{"formula": "polar orthorhombic (Pca21) ZrO₂", "case": "epitaxially strained to the (111) plane of the polar phase at +2% biaxial strain, in its own lowest-energy orientation", "xc": "r2SCAN+rVV10", "mean Bader charge of Zr [e]": 2.69, "mean Bader charge of O [e]": -1.35}